Simulation summary

Q: What does GGA-PBE give for Sn5Ge3Si2 (Cm)?
A: The DOS within ~0.4 eV of E$_{F}$ is 0.092 states/eV per atom.

Task: estimate the GGA-PBEsol result for WGeSi (No. 129).
Answer: DOS within ~0.4 eV of E$_{F}$ 0.204 states/eV per atom

Q: What does GGA-PBEsol give for D022 TiAl3 (I4/mmm)?
A: The DOS within ~0.4 eV of E$_{F}$ is 0.442 states/eV per atom.

Task: estimate the AM05 result for a neutral Al-on-Nb antisite (AlNb) in Nb-Al-Ga compound Nb$_{6}$AlGa (No. 200) (32-atom cell).
Answer: DOS within ~0.4 eV of E$_{F}$ 1.042 states/eV per atom

Q: What does GGA-PBEsol give for neutral H at an interstitial site (H$_{i}$) in SiC (No. 194) (48-atom cell) (remark: doubtful)?
A: The DOS within ~0.4 eV of E$_{F}$ is 0.045 states/eV per atom.

Q: What does GGA-PBE give for W$_{2}$GeSiO$_{8}$ (No. 65)?
A: The DOS within ~0.4 eV of E$_{F}$ is 0.119 states/eV per atom.

Q: What does GGA-PBE give for a neutral vacant Si site (VSi) (site 3 of 4) in hafnium titanium silicide HfTiSi$_{4}$ (No. 38) (30-atom cell)?
A: The DOS within ~0.4 eV of E$_{F}$ is 0.301 states/eV per atom.

Q: What does r²SCAN give for an As-on-Te substitution (AsTe) in pyrite-type RhTe$_{2}$ (1 in 16)?
A: The DOS within ~0.4 eV of E$_{F}$ is 0.588 states/eV per atom.